1. Li4CuBr5 (R3m): PET-MAD-S 1.6 (machine-learned potential) ΔEf -1.55 eV atom⁻¹
2. Mg2Hg2ZnTe5 (R3m): GGA-PBEsol atomic volume 26.0 Å^3/atom
3. Sr2NiO3F (P4/nmm): PBEsol+DMFT maximum long-time d-shell magnetic moment in the paramagnetic phase 0.939 μB, largest instantaneous d-shell moment m_inst 1.428 μB, quasiparticle mass enhancement 3.146
4. In2Al3AsBi4 (R3m): r2SCAN meta-GGA c44 20.59 GPa, Hill-averaged Poisson ratio 0.278, longitudinal wave velocity of the polycrystalline aggregate 3.475 km/s, transverse sound velocity vt of the polycrystalline aggregate 1.928 km/s, Debye temperature from elastic constants 200.1 K
5. CuCdGe2As4 (I-4): WC computed electronic band gap 0.00 eV
6. TiAg2Al (Fm-3m): HISS bulk modulus B 127 GPa
7. Na2MgGeS4 (I-42m): PET-MAD-S 1.6+D3(BJ) (machine-learned potential) VRH shear modulus G 17.00 GPa, isotropic Young's modulus in the Voigt–Reuss–Hill (VRH) scheme 44.19 GPa, c11 55.20 GPa, c12 26.06 GPa, c13 15.02 GPa, c33 119.9 GPa
8. SrRu2SiP (I4mm): GGA-PBEsol N(E) within ~0.2 eV of EF 0.448 states/eV per atom
9. Ru2AgCu5 (P3m1), -1.5% uniaxial strain along [0001]: GGA-PBEsol atomic volume 12.6 Å^3/atom
10. Y3Cu3SeS5 (P31m): HISS electron effective mass m* 0.85 m0
11. Rn (Fm-3m): HSE06+D3 computed minimum direct energy gap 6.071 eV, orientationally averaged effective hole mass (harmonic average) 1.553 m0, VRH shear modulus G 0.93 GPa, isotropic Young's modulus in the Voigt–Reuss–Hill (VRH) scheme 2.36 GPa, c11 2.38 GPa, c12 1.34 GPa
12. RhPt8 (I4/mmm), uniaxial strain ∥ [001]: +1.5%: r2SCAN meta-GGA N(E) within ~0.2 eV of EF 1.821 states/eV per atom, energy relative to the unstrained structure 1.658 meV atom⁻¹, σ_uniaxial (tensile > 0) 2.320 GPa
13. MnCr2SiSe6 (R3), biaxial ε∥ = +1%, (0001) plane: HSE06 hybrid DFT maximum atom-resolved spin moment 4.545 μB, energy relative to the unstrained structure 1.810 meV atom⁻¹, half-trace of the in-plane stress tensor (compression negative) 1.416 GPa
14. C20H12N4S4 (C2/c): DD-RSH-CAM computed minimum direct energy gap 2.497 eV
15. Fr3NaBrCl3 (Amm2): GGA-PBEsol computed electronic band gap 3.70 eV
16. ordered Cd0.25Hg0.75Te (Pmn2_1), biaxial ε∥ = -1.5%, (001) plane: GGA-PBEsol computed electronic band gap 0.00 eV
17. CaCuBi (P6_3mc): SOGGA transverse sound velocity vt of the polycrystalline aggregate 2.209 km/s, Debye temperature from elastic constants 257.3 K
18. Sb5GaP5As (Pmm2), lattice fixed to that of In5GaP5As: GGA-PBEsol N(E) within ~0.4 eV of EF 0.496 states/eV per atom
19. Ga3AlN2P2 (Pm): SCAN+rVV10 electron effective mass m* 0.17 m0
20. La2SnBr2 (P-3m1): HSE06+D3(BJ) computed minimum direct energy gap 0.725 eV, orientationally averaged effective hole mass (harmonic average) 0.531 m0
21. NbSnO4 (Cmmm): PET-OMat-S (machine-learned potential) atomic volume 12.6 Å^3/atom
22. BaCo3Ni2 (P6/mmm): PET-OMat-S (machine-learned potential) VRH shear modulus G 18.35 GPa, isotropic Young's modulus in the Voigt–Reuss–Hill (VRH) scheme 51.23 GPa, c11 91.04 GPa, c12 78.25 GPa, c13 64.38 GPa, c33 149.2 GPa
23. LiLu2NbO6 (P21/c), +1.6% biaxial strain in the (010) plane, other dimensions held: HSE06 hybrid DFT mean nearest-neighbour (NN) spacing 2.030 angstrom, smallest first-neighbour distance of lutetium 2.187 angstrom, longest Lu–X distance (X = first-shell neighbor) 2.792 angstrom
24. Zr2TiS6 (P-31m): DFT-LDA bulk modulus B 47 GPa
25. MgZn6S6Se (R3m), biaxial ε∥ = +1%, (0001) plane: r2SCAN meta-GGA orientationally averaged effective hole mass (harmonic average) 0.477 m0, energy relative to the unstrained structure 1.778 meV atom⁻¹, half-trace of the in-plane stress tensor (compression negative) 1.466 GPa
26. SnS3 (P4/nmm): OFR2 N(E) within ~0.2 eV of EF 0.294 states/eV per atom
27. RbBrCl2 (R-3m), biaxial ε∥ = +1%, (0001) plane: HSE06 hybrid DFT electron effective mass m* 0.96 m0
28. Zr2BP (Cmcm): GGA-PBEsol atomic volume 16.0 Å^3/atom
29. KAlHf2O6 (Amm2): PET-OMat-S (machine-learned potential) atomic volume 14.2 Å^3/atom
30. C2H4O2SSe (Pc), at 1.5 GPa: HSE06+D3(BJ) lowest optical-branch frequency at the BZ center (negative for an imaginary mode) 39.51 cm⁻¹
31. NbFePd4 (Cmmm): MACE-MPA-0 (machine-learned potential) VRH shear modulus G 68.72 GPa, isotropic Young's modulus in the Voigt–Reuss–Hill (VRH) scheme 180.2 GPa, Hill-averaged Poisson ratio 0.311, longitudinal wave velocity of the polycrystalline aggregate 4.888 km/s, transverse sound velocity vt of the polycrystalline aggregate 2.558 km/s, Debye temperature from elastic constants 344.4 K
32. Ti2SiGeO8 (I-4m2): HSE06 hybrid DFT atomic volume 10.0 Å^3/atom